DFT results

Crystal; Space group; System; Theory; Cell volume per atom [Å³/atom]
Cs2CdGeBr6; P4mm; -; r2SCAN; 34.6
H30Si14C6O25; No. 148; -; r2SCAN+rVV10; 15.0
MnLaSb2; No. 129; -; r2SCAN+rVV10; 26.4
Mn2Cd3O5; No. 12; -; r2SCAN+U; 12.3
Li2SnF6; R-3; -; r2SCAN+rVV10; 11.7
CoHf6Si3; No. 71; -; r2SCAN; 17.8
MgSiH2F8; No. 2; -; r2SCAN+rVV10; 10.5
AuKCs2Se2; No. 72; -; PBEsol; 35.5
ScFe2O6; No. 162; -; PBE; 10.2
AcCl2F; No. 194; -; r2SCAN; 26.4
IrSn3I3; No. 214; -; r2SCAN; 31.4
MnNiF6; No. 225; -; r2SCAN+U; 13.5
NiMn12Cl26; P-3; -; r2SCAN+U+rVV10; 22.2
Sc2KPS2; No. 166; -; r2SCAN+rVV10; 21.5
Ag2B3AsS8; No. 81; -; r2SCAN; 18.2
Mn4Sr4O11; No. 65; -; r2SCAN+U; 12.0
Ni3MgB2; No. 191; no spin; r2SCAN; 10.1
BeK2Si5S12; No. 1; -; r2SCAN+rVV10; 21.6
GaCo2Y; No. 51; -; r2SCAN; 16.5
Ta2O3Cl4; No. 12; -; r2SCAN+D4; 21.5
CrSbO4; No. 109; -; r2SCAN+rVV10; 10.7
Al5Mn3; No. 139; -; r2SCAN; 14.1
Na3Tc2PdAs3; Cmme; -; r2SCAN; 19.6
CoFe2HfO6; R3; -; r2SCAN+U; 10.8